First-principles data

formula, space group, case, method, remark, result
Mo2N, I41/amd, "Ag migration by the vacancy mechanism, on Mo's site, paired with a vacancy of Mo", optB86b-vdW on r2SCAN geometries, "not checked against measurements; the host's order may not be its lowest; the perfect host can distort, which makes this less sure; activation energies built on it missed their lab check", migration barrier (in all three dimensions) 3.50 eV; top of the highest hop in which the guest moves (above the lowest guest-vacancy pair) 1.48 eV
pristine Mo(110), -, "surface Mo atom (bonded to H and 10 Mo; level with the adsorbate-free surface's top heavy atom; one of 2 alike) beside the adsorbed product of the step SiH3(NiPr2) → SiH3* + NiPr2*, coverage 0.89 per nm²", PBEsol ΔSCF on r2SCAN+rVV10 geometries, "its lab check passed, but had no case like this; the product may have lower forms", "core-level Mo 3d5/2 binding energy (from the Fermi level, calibrated to one measured line) 227.59 eV; core-level Mo 3d5/2 binding-energy shift (relative to the substrate's own line) -0.31 eV"
CaCu₂Si₂ (calcium copper silicide), "I4/mmm, tetragonal", -, PBEsol + Boltzmann transport, the same calculation in r2SCAN missed its lab check, phonon-limited resistivity at 373 K (along a) 12.4 μΩ cm; phonon-limited resistivity at 373 K (along c) 8.68 μΩ cm; phonon-limited resistivity at 373 K (averaged over directions) 10.8 μΩ cm
HfZrO4, Pc, "Mn on Hf's site, net spin 3 μB at charge 0 and 4 μB at charge -1", HISS, the host also self-traps holes; such values missed their lab check, vertical emission energy if radiative (hole capture at charge -1) 0.60 eV; vertical photoionization energy (hole release from charge 0) 3.71 eV
4H-carborundum, -, "C-H pair (Cᵢ–Hᵢ), 4H polytype, charge +1, Cs symmetry, local vibrational mode: the 6th highest of 6, in a phonon gap", r2SCAN, -, angle of the motion from the c axis (for the defect's C) 8 degrees
Mo5 cluster adsorbed on the bare TiN(111) surface with Ti termination, -, "lowest form found, unreacted with the surface", RPBE, the same calculation in r2SCAN+rVV10 missed its lab check; the program warned about an electronic state; the slab's magnetism may be an artefact, binding energy per atom against isolated adatoms (positive if bound) 0.92 eV; energy to detach one atom as an isolated adatom 1.03 eV
reaction Ru(chd)(CO)3* → Ru(cyclo[CH2CHCHCHCHCH])(CO)3* + H* on Ru(0001) precovered with 1.3 chd per nm², -, "1.59 nm² cell, chd: 1,3-cyclohexadiene", r2SCAN+rVV10//rev-vdW-DF2, the same calculation in rev-vdW-DF2 missed its lab check on clean surfaces' barriers; the search may have missed a lower arrangement of the layer, "activation barrier from the adsorbed reactant 0.70 eV; energy of the transition state relative to the gas-phase reactant -3.66 eV; energy of the transition state less that on the clean surface, both relative to the gas 0.22 eV"
gaseous AlMe2(NMe3)⁺, -, "singlet, cation of: dimethyl(trimethylamine)aluminium", ωB97X-D3(BJ), -, zero-point energy 5.353 eV
amorphous HfO2 with 6.7 OH per nm², -, "reaction O-H* + Hf(OtBu)4 → O-Hf(OtBu)3* + tBuOH (Hf(OtBu)4 = tetrakis(tert-butoxo)hafnium) at a full inhibitor layer of aniline (bound by aniline + OH* → C6H6N* + H2O; 4.2 per nm²), less one molecule per cell,, 1.19 nm² cell", optB88-vdW//r2SCAN+rVV10, "not checked against measurements; a surface atom is drawn up, over an unknown barrier; one patch of a glass that a learned potential made", reaction energy (from the separated reactants to the adsorbed products) -0.35 eV; reaction energy (from the separated reactants to the separated products) 0.39 eV
hydrolytic Si–N scission mediated by aqueous NH₃ in a SiF₃-NHSiH₃ cluster representing silicon nitride, -, "3 further explicit waters, etchant at 1 mol/L, associative path", r2SCAN-D4/SMD//B3LYP-D4, "this method missed its lab check; in ωB97M-V/SMD it lies below a neighboring minimum, so is no barrier from that side", "Gibbs energy of the second transition state relative to the separated reactants (2 H transfers, 25 °C) -11.9 kJ/mol; Gibbs energy of the fourth transition state relative to the separated reactants (H transfer, 25 °C) -28.5 kJ/mol; Gibbs energy of the fifth transition state relative to the separated reactants (Si-N breaks, 25 °C) -19.9 kJ/mol"
an extra Bi atom in hydrogenated amorphous silicon carbonitride (SiCN:H) with 39% H, -, "charge +3, Fermi level at mid-gap, mean over cells' lowest sites", DD-PBE0 on r2SCAN geometries, not checked against measurements; the glass is a bond-switching model; the glass settled further in some cells, solution energy (against a free Bi atom) 4.29 eV
Cl at the coincidence-lattice interface between Rh(111) and Si-terminated 3C-SiC(111), -, "one solute atom per 0.75 nm², matched at 4:3 surface cells, rotated by 30°, SiC strained by 0.7% and 0.7%", PBEsol, "the same calculation in r2SCAN missed its lab check; an idealized interface, with no sites tried inside the SiC; the conductor would break within itself first; includes a transfer of charge that parted faces wouldn't have", Rice-Wang change in the work of separation per solute atom (negative if embrittling) (solute on the SiC fracture surface) -5.02 eV
α-aluminum(III) oxide, "R-3c, rhombohedral", "substitutional Ni on the Al site, charge +1, no free-carrier scattering, averaged over directions", PBEsol (partly with r2SCAN force constants) + T-matrix and Boltzmann transport, the same calculation in r2SCAN missed its lab check on dopants that give free carriers; the defect's scattering is probably a little low, threshold defect concentration (lowering the lattice thermal conductivity at 300 K by 10%) 1.1e+20 cm⁻³
self-trapped holes (a peroxide at charge +2) in amorphous In-Ga-Zn oxide (In:Ga:Zn = 4:1:1), -, "on atoms within a few Å of an O site at the top of the valence band, originally bonded to In at 2.05 Å, In at 2.11 Å, In at 2.15 Å", HSE06, "a learned potential made the glass; not checked against measurements, and a related check on crystals missed; one site in one model", transition level below conduction band (+2/0) 1.32 eV; transition level above valence band (+2/0) 0.97 eV
interstitial H in amorphous In-Ga-Zn oxide (In:Ga:Zn = 3:2:1), -, 174-atom sample no. 7, HSE06 + transition-state theory with r2SCAN prefactors, "a learned potential made the glass; the activation energy is too high, to judge by measurements", "activation energy of the defect's diffusivity (charge +1, 100 to 400 °C) 1.37 eV; log10 of the diffusivity's Arrhenius prefactor in cm²/s (charge +1, 100 to 400 °C) -0.7"
individual W ad-atom on W(110) whose topmost layer has one in four atoms replaced by Pt, -, -, transition-state theory on PBEsol with r2SCAN+rVV10's prefactor, "not checked against measurements; the added element's arrangement is assumed; the prefactor is assumed, and may be tenfold off", rate per path of exchange with a surface atom (25 °C) 5.8e-08 s⁻¹; rate per path of exchange with a surface atom (100 °C) 0.00051 s⁻¹; rate per path of exchange with a surface atom (250 °C) 16 s⁻¹; rate per path of exchange with a surface atom (400 °C) 4900 s⁻¹